crystal  space group  case  theory  remark  result
rhombohedral ordered Zr₀.₅Hf₀.₅O₂  R3̄m  -  SevenNet-l3i5 (machine-learned potential)  -  atomic volume 11.1 Å^3/atom
tetragonal CuInOTe  P4/nmm  -  r2SCAN+D4  doubtful: it includes the strain energy of another functional's geometry  ΔHf -0.72 eV/atom
triclinic Mg₂CuAs₂O₈  P1̄  -  WC  -  magnetic moment per atom 0.08 Bohr magnetons per atom
Ir7Sn  Fm-3m  on the lattice of Ir7Al  HSE06  doubtful: the average over energy may be far from the value at the Fermi level itself, and can even change the other way  density of states within about 0.2 eV of the Fermi energy 0.465 states/eV per atom
RbRhS2  R-3m  -  LDA  -  ΔHf -1.09 eV/atom
PbSbAsO6  P312  -  LMBJ  -  effective mass of electrons 0.45 m_e
rhombohedral Ga₂SnI₆  R3  -  r2SCAN+D3(BJ)  -  atomic volume 40.5 Å^3/atom
trigonal Sn₃SSe₃Te₂  P3m1  P3m1 order with 0% unlike pairs  HSE06+D3(BJ)  doubtful: it includes the strain energy of another functional's geometry  configurational energy relative to the ordered P3m1 structure containing 25% unlike pairs -1.293 meV atom⁻¹
tetragonal PtCo₃Ag₃Cu  P4̄m2  -  OFR2  -  density of states within about 0.2 eV of the Fermi energy 0.742 states/eV per atom; spin polarization P close to the Fermi level -62.09 %; maximum local spin moment 1.853 μ_B
monoclinic FeNi₈Ag₂  C2/m  -  MACE-MPA-0 (machine-learned potential)  -  ΔHf 0.12 eV/atom
hexagonal ordered Si₀.₅Sn₀.₅  P6₃mc  +2% biaxial strain in the (0001) plane  r²SCAN  -  total energy per atom referenced to zero strain 10.09 meV atom⁻¹; average in-plane normal stress (+ tensile, − compressive) 2.879 GPa
tetragonal RbKSc₂Sb₂O  I4mm  -  PBEsol  -  density of states within about 0.2 eV of the Fermi energy 0.053 states/eV per atom
tetragonal CoPd₅Si₃  I4̄m2  -  HSE06  -  ΔHf -0.61 eV/atom
Cr4FeCoAl6  Amm2  on the lattice of FeRu4CoAl6  r²SCAN  doubtful  magnetic moment per atom 1.00 Bohr magnetons per atom
orthorhombic CdSnO₂  Pmm2  at 8 GPa  HSE06+D3  -  atomic volume 15.0 Å^3/atom
monoclinic Nb₄CoPt₃Al₄  Pm  -0.8% uniaxial strain along [010]  r²SCAN  -  density of states within about 0.4 eV of the Fermi energy 0.554 states/eV per atom; total energy per atom referenced to zero strain 0.254 meV atom⁻¹; applied uniaxial stress (σ > 0 for tension) -0.721 GPa
tetragonal Mn₃N₂  I4/mmm  -3% uniaxial strain along [001]  r²SCAN  not the ground state  magnetic moment per atom 1.79 Bohr magnetons per atom
AlSbSe  P21/m  -  rev-vdW-DF2  -  ΔHf -0.47 eV/atom
NiAl2Cu3  Pmmm  -  PBEsol  -  ΔHf -0.33 eV/atom
hexagonal RuCo₅Cu₂  P6̄m2  +2.25% shear strain between [11-20] and [0001]  PBEsol  -  density of states within about 0.2 eV of the Fermi energy 0.950 states/eV per atom; spin polarization P close to the Fermi level -39.56 %; maximum local spin moment 1.619 μ_B; total energy per atom referenced to zero strain 1.323 meV atom⁻¹; shear stress component 1.646 GPa
tetragonal LiSr₂CuO₄  P4/mmm  on the lattice of LiSr2AgO4  B3PW91  -  calculated lowest direct band-gap energy E_dir 2.471 eV
orthorhombic MgTiCdGa  Pmmm  -1% biaxial strain in the (010) plane  r²SCAN  -  calculated band gap Eg 0.00 eV
GeSnC  I-4m2  -  HSE06  -  density of states within about 0.2 eV of the Fermi energy 0.209 states/eV per atom
monoclinic YCuGa  C2/m  -  AM05  -  density of states within about 0.2 eV of the Fermi energy 0.521 states/eV per atom
orthorhombic MnFe₄Pt₃Ni₄  Pmmm  -  optB86b-vdW  doubtful: it includes the strain energy of another functional's geometry  ΔHf -0.13 eV/atom
monoclinic Ti₂V₄MoWGe₄  Cm  -  r²SCAN  -  ΔHf -0.13 eV/atom
hexagonal ScRhGe  P6̄2m  +1.6% uniaxial strain along [11-20]  HISS  -  density of states within about 0.2 eV of the Fermi energy 0.219 states/eV per atom; total energy per atom referenced to zero strain 3.040 meV atom⁻¹; applied uniaxial stress (σ > 0 for tension) 3.683 GPa
tetragonal BaLaFeNbO₆  I4̄  -  PBEsol  -  atomic volume 12.8 Å^3/atom
CoCu2Al4  C2/m  +2% biaxial strain in the (001) plane  r²SCAN  -  density of states within about 0.2 eV of the Fermi energy 0.481 states/eV per atom; total energy per atom referenced to zero strain 5.295 meV atom⁻¹; average in-plane normal stress (+ tensile, − compressive) 2.724 GPa
orthorhombic NbPd₂  Immm  +2.4% biaxial strain in the (001) plane, other dimensions held  rMS-RPBEl  -  calculated band gap Eg 0.00 eV
Rb2Ag2HfTe4  C2/m  -1% biaxial strain in the (001) plane  PET-OMat-S (machine-learned potential)  -  total energy per atom referenced to zero strain 1.166 meV atom⁻¹; average in-plane normal stress (+ tensile, − compressive) -0.570 GPa
trigonal Y₂H₂FBr₃  P3m1  on the lattice of Sc2H2FBr3  HSE06+D3  -  avg. NN distance rNN 2.357 angstrom; average nearest-neighbor distance at the 3-coordinate Y site 2.019 angstrom